{"compound": "SiO2 (amorphous, dried, strained and exposed Si, free OH: 1.4/nm²)", "system": "C atom (bonded to 3 H and N; one of 10 alike) of intact adsorbed Ta(NMe2)5, coverage 0.69 per nm²", "method": "PBEsol ΔSCF on r2SCAN+rVV10 geometries", "remark": "not checked against measurements; one small patch, and a learned potential made the glass; the surface is metastable, as it has a lower form; at best metastable, as a reacted form is lower", "core-level C 1s binding-energy shift relative to C bonded to 3 H and N in gaseous Ta(NMe2)5 [eV]": 0.99}
{"compound": "In-Ga-Zn oxide (amorphous, 1:2:1 metal atomic ratio)", "system": "O atom (bonded to 2 In and 1 Ga; 3.90 Å from the defect) at an O vacancy with one H 3.9 Å away (charge -1; as H on metal; the missing O was bonded to 2 Ga and 1 Zn; the metals nearest to the vacant site are Ga at 1.3 Å, Ga at 2.1 Å, In at 2.1 Å, Ga at 3.3 Å and Ga at 3.4 Å)", "method": "HSE06 on r2SCAN geometries", "remark": "such values missed their lab check; a learned potential made the glass; metals trap two of the electrons, and in HSE06 such forms are almost never as stable as charge +1", "electric quadrupole coupling constant C_Q of the O-17 nucleus [MHz]": 5.66}
{"compound": "bare Ru(0001) surface", "system": "band of the symmetric C-H stretch of CH3 bonded to N (mixed with the symmetric C-H stretch of CH2 bonded to N and Ru; one mode per cell) at the reacting site after the step NMe2* → MeN=CH2* + H* (earlier: NMe2 is adsorbed alone), 1.0 nm² cell", "method": "rev-vdW-DF2", "remark": "such values missed their lab check in r2SCAN+rVV10; the product may have lower forms", "harmonic wavenumber [cm-1]": 2859}
{"compound": "a-HfO2 with F coverage of 6.7 nm⁻²", "system": "O atom (bonded to H and C, and to Hf of the surface; donating an H bond to O) of intact adsorbed hexafluoroacetylacetone (enol), coverage 0.84 per nm²", "method": "PBEsol ΔSCF on r2SCAN+rVV10 geometries", "remark": "its lab check passed, but had no case like this; one small patch, and a learned potential made the glass; the surface is metastable, as it has a lower form; a bond of the surface opens", "O 1s core-level binding energy (CLBE, from the surface's pre-adsorption vacuum level, aligned to one measured peak) [eV]": 539.56, "XPS chemical shift of O 1s from the substrate component [eV]": 3.78}